HfZrO4, (010) film, about 10 Å thick (on the ordered crystal's own axes), with S for the outermost O
functional: HSE06@PBE
electron affinity: 3.96 eV